Calculated properties

RPBE//rev-vdW-DF2 run on HCHO adsorbed on Ru(0001) precovered with 5.9 Cl per nm², 1.02 nm² cell (remark: the same calculation in rev-vdW-DF2 missed its lab check on clean surfaces) finished: adsorption energy E_ads (negative = bound) = 0.03 eV, E_ads − E_ads(clean surface), positive if weaker = 0.62 eV
HSE06-D3//r2SCAN+rVV10 run on NF3 adsorbed on bare MgO(100), coverage 0.71 per nm², intact (remark: not checked against measurements; at best metastable, as a reacted form is lower in r2SCAN+rVV10) finished: adsorption energy (negative if bound) = -0.29 eV
RPBE//rev-vdW-DF2 run on cyclo[CH(SiI3)CHCHCHCH](ads) on HfSi(210) (Si-terminated, axis convention b < c < a) (remark: the same calculation in rev-vdW-DF2 missed its lab check) finished: adsorption energy E_ads (negative = bound) = -0.62 eV, reaction energy of formation from gaseous HI, SiH4, CH4 and H2 = 4.25 eV
r2SCAN+rVV10//rev-vdW-DF2 run on CO2 on Ni/Si-terminated NiSi(111) with 8.6 preadsorbed CO per nm², in-plane cell area 1.16 nm² (remark: the same calculation in rev-vdW-DF2 missed its lab check on clean surfaces; the layer rearranges into a higher form than its reference, and a lower one may exist) finished: adsorption energy E_ads (negative = bound) = -0.50 eV, E_ads − E_ads(clean surface), positive if weaker = 0.57 eV
RPBE//rev-vdW-DF2 run on CH4 adsorbate on tetragonal MoSi2(112) (Si termination) precovered with CH3 at 6.5 nm⁻², in-plane cell area 1.24 nm² (remark: the same calculation in rev-vdW-DF2 missed its lab check on clean surfaces; the surface itself rearranges; the layer has a lower arrangement that the search missed; may include a further rebuilding of the surface) finished: adsorption energy E_ads (negative = bound) = 0.14 eV, E_ads − E_ads(clean surface), positive if weaker = 0.07 eV
ωB97M-V//r2SCAN+rVV10 run on SiMe3(NMe2) adsorbed on GaN(10-10), with one NH2 on each top Ga and one H on each top N, coverage 1.01 × 10¹⁴ cm⁻², molecular state (remark: not checked against measurements) finished: adsorption energy (negative if bound) = -0.65 eV
optB88-vdW//rev-vdW-DF2 run on Si2Cl6 on Si-terminated C54 TiSi2(111) with preadsorbed CH3CH(CH3)O (3.7 nm⁻²), in-plane cell area 1.36 nm² (remark: the same calculation in rev-vdW-DF2 missed its lab check on clean surfaces; the surface itself rearranges) finished: adsorption energy E_ads (negative = bound) = -0.81 eV, E_ads − E_ads(clean surface), positive if weaker = -0.16 eV
rev-vdW-DF2 run on RuF5 on Ru/Si-terminated CsCl-type RuSi(110) precovered with 14.4 Si atoms per square nanometre, in-plane cell area 0.97 nm² (remark: this method missed its lab check on clean surfaces; an adsorbed state may be short-lived; it may split as it lands) finished: adsorption energy E_ads (negative = bound) = -5.27 eV
r2SCAN+rVV10//rev-vdW-DF2 run on BH3 adsorbed on Ir(211) precovered with 14.6 F per nm², 1.09 nm² cell (remark: the same calculation in rev-vdW-DF2 missed its lab check on clean surfaces; the layer rearranges into a higher form than its reference, and a lower one may exist; the layer has a lower arrangement that the search missed) finished: adsorption energy E_ads (negative = bound) = -2.32 eV
ωB97M-V//r2SCAN+rVV10 run on MeOH adsorbed on α-quartz SiO2(10-10) with 7.6 vicinal silanols per nm², coverage 0.76 × 10¹⁴ cm⁻², molecular state (remark: the same calculation in r2SCAN+rVV10 missed its lab check) finished: adsorption energy (negative if bound) = -0.67 eV
rev-vdW-DF2//r2SCAN+rVV10 run on SiH3(NiPr2) on the fully Si–Cl terminated Si(111) surface, coverage 0.87 × 10¹⁴ cm⁻², molecular state (remark: not checked against measurements; the gap nearly closes, so it's sensitive to the cell and method) finished: adsorption energy (negative if bound) = -0.40 eV
r2SCAN+rVV10//rev-vdW-DF2 run on CH3 adsorbate on the Si termination of CoSi2(111) with an existing CH2CHCH2 adlayer (6.3 CH2CHCH2 nm⁻²), in-plane cell area 1.12 nm² (remark: the same calculation in rev-vdW-DF2 missed its lab check on clean surfaces; the surface itself rearranges; the search may have missed a lower arrangement of the layer) finished: adsorption energy E_ads (negative = bound) = -1.75 eV, E_ads − E_ads(clean surface), positive if weaker = 0.58 eV
RPBE//rev-vdW-DF2 run on MoCp2Cl2 adsorbed on Mo(110) precovered with 6.8 Cl per nm², in-plane cell area 1.75 nm² (remark: the same calculation in rev-vdW-DF2 missed its lab check on clean surfaces; an adsorbed state may be short-lived) finished: adsorption energy E_ads (negative = bound) = 0.67 eV
HSE06-D3//r2SCAN+rVV10 run on SiMe3(NHSiMe3) adsorbed on hydroxylated bixbyite In2O3(111), with 3.4 bridging OH per nm², coverage 0.56 × 10¹⁴ cm⁻², molecular state (remark: not checked against measurements) finished: adsorption energy (negative if bound) = -1.23 eV
ωB97M-V//r2SCAN+rVV10 run on Ta(NtBu)(NEt2)3 adsorbed on bare β-Si3N4(0001), coverage 0.67 × 10¹⁴ cm⁻², molecular state (remark: not checked against measurements; the surface is metastable, as it has a lower form) finished: adsorption energy (negative if bound) = -4.66 eV
HSE06-D3//r2SCAN+rVV10 run on GaMe3 adsorbed on bare α-Al2O3(1-102), coverage 0.82 × 10¹⁴ cm⁻², molecular state (remark: not checked against measurements) finished: adsorption energy (negative if bound) = -1.95 eV
optB88-vdW//rev-vdW-DF2 run on Al(CH3)F2 adsorbed on Al-terminated NiAl(100) (remark: the same calculation in rev-vdW-DF2 missed its lab check) finished: adsorption energy E_ads (negative = bound) = -2.59 eV, ΔE_f [Al(s), CH4(g), HF(g), H2(g) reference] = -4.94 eV
r2SCAN+rVV10 run on NH2 on anatase TiO2(001) after fluorination, bearing 4.7 terminal F per square nanometre, coverage 0.78 × 10¹⁴ cm⁻², molecular state (remark: not checked against measurements; the real surface's reconstruction is left out) finished: adsorption energy (negative if bound) = -1.10 eV
r2SCAN+rVV10 run on HCOOH adsorbed on chlorinated monoclinic HfO2(-111), with 2.3 terminal Cl and 6.9 bridging Cl per nm², coverage 0.76 per nm², intact (remark: not checked against measurements) finished: adsorption energy (negative if bound) = -0.51 eV
optB88-vdW//rev-vdW-DF2 run on AlI on Al/Cu-terminated η2-CuAl(001) (axis setting b < c < a) (remark: the same calculation in rev-vdW-DF2 missed its lab check) finished: adsorption energy E_ads (negative = bound) = -2.11 eV, formation energy (reference species: Al(s), HI(g), H2(g)) = -1.79 eV
RPBE-D3//r2SCAN+rVV10 run on Zr(NEtMe)4 adsorbed on bare In0.5Ga0.5As(110), coverage 0.51 × 10¹⁴ cm⁻², molecular state (remark: the same calculation in r2SCAN+rVV10 missed its lab check; the alloy is an ordered stand-in) finished: adsorption energy (negative if bound) = -1.47 eV
rev-vdW-DF2 run on SiH2I2 adsorbate on the Si termination of Mo3Si(110) with an existing PF3 adlayer (3.7 PF3 nm⁻²), in-plane cell area 1.35 nm² (remark: this method missed its lab check on clean surfaces; the layer rearranges into a higher form than its reference, and a lower one may exist) finished: adsorption energy E_ads (negative = bound) = -0.97 eV
rev-vdW-DF2 run on H2 on Al-terminated θ-CuAl2(001) with 21.9 preadsorbed H atoms per nm², in-plane cell area 1.46 nm² (remark: this method missed its lab check on clean surfaces; a stray imaginary mode, so a lower structure may lie near) finished: adsorption energy E_ads (negative = bound) = -0.04 eV, E_ads − E_ads(clean surface), positive if weaker = 0.01 eV
ωB97M-V//r2SCAN+rVV10 run on InMe3 adsorbed on diamond(111), with one H on each top C atom, coverage 1.14 × 10¹⁴ cm⁻², molecular state (remark: not checked against measurements) finished: adsorption energy (negative if bound) = -0.59 eV